* rhombohedral Ni-Pb compound Ni5Pb [R32]: DFT-PBEsol electronic DOS in a window of about ±0.2 eV centered on the Fermi energy 1.411 states/eV per atom, spin polarisation in the vicinity of the Fermi level -21.01 %, G_VRH 57.88 GPa, Hill-averaged Young's modulus 157.2 GPa, single-crystal elastic constant C11 272.1 GPa, single-crystal elastic constant C12 160.2 GPa
* hexagonal ruthenium germanide RuGe [P6/mmm]: HISS electronic DOS in a window of about ±0.2 eV centered on the Fermi energy 0.698 states/eV per atom
* cubic Ti-Ni-Cu compound TiNi4Cu [F-43m]: HISS (remark: doubtful) electronic DOS in a window of about ±0.2 eV centered on the Fermi energy 0.373 states/eV per atom
* hexagonal lanthanum copper telluride LaCuTe [P-6m2]: SG4 electronic DOS in a window of about ±0.2 eV centered on the Fermi energy 0.219 states/eV per atom, direction-averaged ω_p 1.681 eV, ħω_p,ab 1.721 eV, Drude ħω_p (c-axis component) 1.599 eV, direction-averaged ρλ 80.69 10⁻¹⁶ Ω m², ρ_0λ within the basal plane 85.72 10⁻¹⁶ Ω m²
* rhombohedral Zn-Al compound Zn3Al5 [R-3m]: DFT-r2SCAN (remark: doubtful) electronic DOS in a window of about ±0.2 eV centered on the Fermi energy 0.378 states/eV per atom
* tetragonal Ca-Au-Sn compound Ca3AuSn2 [P4/mmm]: DFT-HSE06 electronic DOS in a window of about ±0.2 eV centered on the Fermi energy 0.388 states/eV per atom
* hexagonal tungsten aluminum carbide W2AlC [P6_3/mmc], -2.25% biaxial strain parallel to (10-10), zero out-of-plane strain: DFT-r2SCAN electronic DOS in a window of about ±0.2 eV centered on the Fermi energy 0.538 states/eV per atom, elastic strain energy 24.42 meV per atom, ⟨σ_∥⟩ (tension positive) -13.97 GPa
* tetragonal calcium palladium nitride CaPdN [P4/mmm]: DFT-HSE06 electronic DOS in a window of about ±0.2 eV centered on the Fermi energy 0.431 states/eV per atom, average v_F 5.959 10⁵ m/s